DFT results

r²SCAN+rVV10 gives KLiHgBr<sub>4</sub> [P2<sub>1</sub>/m] a field gradient Vzz (Hg) of -26.0 ×10²¹ V/m², a field gradient's asymmetry (Hg) of 0.94, a quadrupole coupling size (Hg) of 243 MHz and a highest NQR line (Hg) of 138 MHz. r²SCAN+rVV10 gives AgAuTe<sub>2</sub> [C2/m] a field gradient Vzz (Au) of -22.8 ×10²¹ V/m², a field gradient's asymmetry (Au) of 0.11, a quadrupole coupling size (Au) of 301 MHz and a highest NQR line (Au) of 151 MHz. DFT-r2SCAN gives DyAu2Si2 [I4/mmm] a field gradient Vzz (Au) of -12.1 ×10²¹ V/m², a field gradient's asymmetry (Au) of 0.00, a quadrupole coupling size (Au) of 160 MHz, a highest NQR line (Au) of 80.0 MHz and a field gradient Vzz (Si) of -0.12 ×10²¹ V/m². DFT-r2SCAN gives CaMg<sub>2</sub>Au<sub>2</sub>In<sub>2</sub> [R-3m] a field gradient Vzz (Au) of 18.7 ×10²¹ V/m². DFT-r2SCAN predicts that IrIn3 [Pnma] has a field gradient Vzz (Ir) of 3.13 ×10²¹ V/m², a field gradient's asymmetry (Ir) of 0.52, a quadrupole coupling size (Ir) of 61.9 MHz and a highest NQR line (Ir) of 32.3 MHz. DFT-r2SCAN predicts that Li<sub>2</sub>Pt [P6/mmm] has a field gradient Vzz (Pt) of -29.4 ×10²¹ V/m² and a field gradient's asymmetry (Pt) of 0.00. DFT-r2SCAN predicts that AgAuNb2Se4 [P-3m1] has a field gradient Vzz (Au) of -35.6 ×10²¹ V/m², a field gradient's asymmetry (Au) of 0.00, a quadrupole coupling size (Au) of 470 MHz and a highest NQR line (Au) of 235 MHz. DFT-r2SCAN gives Sr<sub>2</sub>Ag<sub>2</sub>Au [C2/m] a field gradient Vzz (Au) of 15.7 ×10²¹ V/m², a field gradient's asymmetry (Au) of 0.37, a quadrupole coupling size (Au) of 208 MHz and a highest NQR line (Au) of 106 MHz. r²SCAN+rVV10 predicts that cesium mercury uranium bromide (Cs2Hg2UBr6) [C2/m] has a field gradient Vzz (Hg) of 8.10 ×10²¹ V/m² and a field gradient's asymmetry (Hg) of 0.07. DFT-r2SCAN predicts that Y<sub>2</sub>IrPtSi<sub>4</sub> [Amm2] has a field gradient Vzz (Ir) of 3.05 ×10²¹ V/m², a field gradient's asymmetry (Ir) of 0.28, a quadrupole coupling size (Ir) of 60.1 MHz, a highest NQR line (Ir) of 30.5 MHz, a field gradient Vzz (Pt) of 4.18 ×10²¹ V/m² and a field gradient's asymmetry (Pt) of 0.99. r²SCAN+rVV10 gives Pt<sub>3</sub>IrTe<sub>8</sub> [C2/m] a field gradient Vzz (Ir) of 11.0 ×10²¹ V/m², a field gradient's asymmetry (Ir) of 0.19, a quadrupole coupling size (Ir) of 218 MHz and a highest NQR line (Ir) of 109 MHz. DFT-r2SCAN predicts that BaAu<sub>2</sub>Ge<sub>2</sub> [I4/mmm] has a field gradient Vzz (Au) of 3.02 ×10²¹ V/m² and a field gradient's asymmetry (Au) of 0.00. r²SCAN+rVV10 gives AuPuI<sub>6</sub> [P-1] a field gradient Vzz (Au) of 13.3 ×10²¹ V/m², a field gradient's asymmetry (Au) of 0.04, a quadrupole coupling size (Au) of 176 MHz and a highest NQR line (Au) of 87.9 MHz. DFT-r2SCAN predicts that SrAuGe<sub>3</sub> [I4mm] has a field gradient Vzz (Au) of -6.42 ×10²¹ V/m² and a field gradient's asymmetry (Au) of 0.00. DFT-r2SCAN predicts that CaAu4Si2 [Cmmm] has a field gradient Vzz (Si) of 0.86 ×10²¹ V/m². r²SCAN+rVV10 predicts that CsAuPaS3 [Cmcm] has a field gradient Vzz (Au) of -19.4 ×10²¹ V/m² and a field gradient's asymmetry (Au) of 0.24. DFT-r2SCAN gives Ta2NiIr [I4/mmm] a field gradient Vzz (Ir) of -14.6 ×10²¹ V/m², a field gradient's asymmetry (Ir) of 0.00, a quadrupole coupling size (Ir) of 288 MHz and a highest NQR line (Ir) of 144 MHz. DFT-r2SCAN gives Ir<sub>3</sub>PdAl<sub>4</sub> [P4/mmm] a field gradient Vzz (Pd) of 0.38 ×10²¹ V/m². DFT-r2SCAN predicts that Zr<sub>2</sub>Rh<sub>4</sub>Pt<sub>2</sub>B [I4/mmm] has a field gradient Vzz (Pt) of -8.45 ×10²¹ V/m², a field gradient's asymmetry (Pt) of 0.00, a field gradient Vzz (B) of 0.15 ×10²¹ V/m², a quadrupole coupling size (B) of 0.148 MHz and a highest NQR line (B) of 0.074 MHz. r²SCAN+rVV10 predicts that Sr<sub>2</sub>Pd<sub>3</sub>AuBi<sub>4</sub> [P-4m2] has a field gradient Vzz (Au) of -1.31 ×10²¹ V/m² and a field gradient's asymmetry (Au) of 0.00. r²SCAN+U predicts that KFeIrO<sub>6</sub> [C2] has a field gradient Vzz (Ir) of -19.2 ×10²¹ V/m², a field gradient's asymmetry (Ir) of 0.95, a quadrupole coupling size (Ir) of 379 MHz and a highest NQR line (Ir) of 216 MHz. DFT-r2SCAN gives TaVIr<sub>2</sub> [P4/mmm] a field gradient Vzz (Ta) of -3.14 ×10²¹ V/m², a field gradient's asymmetry (Ta) of 0.31, a quadrupole coupling size (Ta) of 241 MHz and a highest NQR line (Ta) of 51.1 MHz. DFT-r2SCAN predicts that Na<sub>3</sub>OsO<sub>5</sub> [P3<sub>1</sub>21] has a field gradient Vzz (Os) of 54.2 ×10²¹ V/m², a field gradient's asymmetry (Os) of 0.87, a quadrupole coupling size (Os) of 1128 MHz and a highest NQR line (Os) of 631 MHz. DFT-r2SCAN predicts that BaPdPt [Imma] has a field gradient Vzz (Pt) of -32.7 ×10²¹ V/m² and a field gradient's asymmetry (Pt) of 0.04. DFT-r2SCAN predicts that Sr2PtAuN [P4/mmm] has a field gradient Vzz (Au) of -9.97 ×10²¹ V/m² and a field gradient's asymmetry (Au) of 0.00. DFT-r2SCAN predicts that CaTiIr<sub>2</sub>Ga [I-4m2] has a field gradient Vzz (Ir) of -19.7 ×10²¹ V/m², a field gradient's asymmetry (Ir) of 0.70, a quadrupole coupling size (Ir) of 389 MHz and a highest NQR line (Ir) of 210 MHz. DFT-r2SCAN predicts that AuTaS<sub>3</sub> [Pnma] has a field gradient Vzz (Au) of -15.7 ×10²¹ V/m², a field gradient's asymmetry (Au) of 0.37, a quadrupole coupling size (Au) of 208 MHz, a highest NQR line (Au) of 106 MHz and a field gradient's asymmetry (Ta) of 0.27. DFT-r2SCAN predicts that U2IrC2 [I4/mmm] has a field gradient Vzz (Ir) of -55.1 ×10²¹ V/m², a field gradient's asymmetry (Ir) of 0.00, a quadrupole coupling size (Ir) of 1087 MHz, a highest NQR line (Ir) of 543 MHz and a field gradient Vzz (C) of 0.19 ×10²¹ V/m². DFT-r2SCAN gives BaPt2Si2 [Fddd] a field gradient Vzz (Pt) of 6.86 ×10²¹ V/m² and a field gradient's asymmetry (Pt) of 0.84. DFT-r2SCAN predicts that AuSc<sub>4</sub>Se<sub>2</sub>S [P2/m] has a field gradient Vzz (Au) of 23.9 ×10²¹ V/m², a field gradient's asymmetry (Au) of 0.90, a quadrupole coupling size (Au) of 315 MHz and a highest NQR line (Au) of 178 MHz. DFT-r2SCAN gives calcium platinum copper boride (CaPt6CuB2) [P6/mmm] a field gradient Vzz (Pt) of -10.5 ×10²¹ V/m² and a field gradient's asymmetry (Pt) of 0.01. DFT-r2SCAN gives Zr<sub>2</sub>Ir<sub>2</sub>Ga [Immm] a field gradient Vzz (Ir) of 25.0 ×10²¹ V/m² and a field gradient's asymmetry (Ir) of 0.76.